Calculated properties

Task: estimate the DFT (r2SCAN) result for Co₂WAl₃ (P4̄m2).
Answer: mean density of states in a window of roughly ±0.2 eV centred on E_F 0.897 states/eV per atom, Voigt–Reuss–Hill shear modulus 47.43 GPa, isotropic Young's modulus in the Voigt–Reuss–Hill (VRH) scheme 128.9 GPa, C11 248.4 GPa, C12 109.5 GPa and C13 108.9 GPa

Q: What does DFT-PBEsol give for FeIr₄Ni₄ (I4/mmm) (on the lattice of FeCo4Ni4)?
A: The mean density of states in a window of roughly ±0.2 eV centred on E_F is 1.052 states/eV per atom, the spin polarisation in the vicinity of the Fermi level is 1.94 % and the largest on-site spin moment is 1.805 μ_B.

Task: estimate the DFT-PBEsol result for Co₂Pt₂Ni (Imm2).
Answer: mean density of states in a window of roughly ±0.2 eV centred on E_F 1.128 states/eV per atom, spin polarisation in the vicinity of the Fermi level -59.61 % and largest on-site spin moment 1.795 μ_B

Task: estimate the DFT-PBEsol result for Sr3Hg2Sn2 (Immm).
Answer: mean density of states in a window of roughly ±0.2 eV centred on E_F 0.471 states/eV per atom

Task: estimate the PBEsol+SOC result for ZrPt6Cu (P4/mmm) (at 4 GPa).
Answer: mean density of states in a window of roughly ±0.2 eV centred on E_F 0.861 states/eV per atom

Q: What does DFT (r2SCAN) give for TaFe₃ (Pm3̄m)?
A: The mean density of states in a window of roughly ±0.2 eV centred on E_F is 0.929 states/eV per atom, the mean carrier speed at the Fermi energy is 2.198 10⁵ m/s, the spin polarisation in the vicinity of the Fermi level is -95.70 % and the largest on-site spin moment is 2.036 μ_B.

Q: What does DFT (r2SCAN) give for Ca2MgPt4Al3 (P-4m2)?
A: The mean density of states in a window of roughly ±0.2 eV centred on E_F is 0.426 states/eV per atom.

Q: What does DFT-PBEsol give for TiNiGe (P6̄2m) (at 10 GPa)?
A: The mean density of states in a window of roughly ±0.2 eV centred on E_F is 0.637 states/eV per atom.

Q: What does DFT-PBEsol give for LiAlSn₂O₆ (Pmm2)?
A: The mean density of states in a window of roughly ±0.2 eV centred on E_F is 0.090 states/eV per atom.

Task: estimate the SOGGA result for Co7Ag (P-6m2) (+2.4% uniaxial strain along [11-20]).
Answer: mean density of states in a window of roughly ±0.2 eV centred on E_F 0.738 states/eV per atom, spin polarisation in the vicinity of the Fermi level -58.52 % and largest on-site spin moment 1.669 μ_B

Q: What does WC give for beta-molybdenum digermanide (+2.4% biaxial strain in the (100) plane, other dimensions held)?
A: The mean density of states in a window of roughly ±0.2 eV centred on E_F is 0.300 states/eV per atom, the mean carrier speed at the Fermi energy is 3.903 10⁵ m/s, the E_strain is 21.37 meV/atom and the half-trace of the in-plane stress tensor (compression negative) is 8.862 GPa.

Q: What does DFT (r2SCAN) give for Ta₄Pt₅ (I4/mmm)?
A: The mean density of states in a window of roughly ±0.2 eV centred on E_F is 0.901 states/eV per atom.

Q: What does hybrid DFT (HSE06) give for dititanium carbide (P3̄m1)?
A: The mean density of states in a window of roughly ±0.2 eV centred on E_F is 0.443 states/eV per atom and the mean carrier speed at the Fermi energy is 4.068 10⁵ m/s.

Q: What does DFT (r2SCAN) give for AmOCl (P4/nmm) (+2.25% uniaxial strain along [110]) (remark: doubtful)?
A: The mean density of states in a window of roughly ±0.2 eV centred on E_F is 0.662 states/eV per atom and the spin polarisation in the vicinity of the Fermi level is 100 %.

Task: estimate the DFT-PBEsol result for MoV2Te4 (C2/m) (remark: doubtful).
Answer: mean density of states in a window of roughly ±0.2 eV centred on E_F 0.680 states/eV per atom, spin polarisation in the vicinity of the Fermi level 50.08 % and largest on-site spin moment 1.672 μ_B

Task: estimate the HISS+SOC result for Ta₂V₃W (R3̄m) (+1% biaxial strain in the (11-20) plane).
Answer: mean density of states in a window of roughly ±0.2 eV centred on E_F 0.241 states/eV per atom